Computed values

When a defect pair of an Al dopant on a Zr site and a Cl dopant on an O site (AlZr–ClO) in monoclinic zirconium(IV) oxide in P2_1/c, monoclinic (charge -1, spin 1/2, on the O site with 3 Zr at a mean 2.09 Å, about C1 symmetry, nucleus: Zr with 7 O at 2.07 to 2.27 Å, 3.19 Å from the atom with the most spin) is calculated with HSE06 hybrid DFT (remark: hardly checked against measurements for such a metal; the orbital term is left out, and may be large; the isotropic part lacks core polarization), the b(⁹¹Zr) (axial hf coupling, A∥ = a + 2b) is -6.98 MHz.